Computed values

- SnGaBaH (space group P3m1): r2SCAN (remark: signs depend on the cell's orientation) piezoelectric charge constant (d$_{15}$) 9.1 pC/N, piezoelectric charge constant (d$_{22}$) -0.6 pC/N, piezoelectric charge constant (d$_{31}$) -3.8 pC/N, piezoelectric charge constant (d$_{33}$) 11.1 pC/N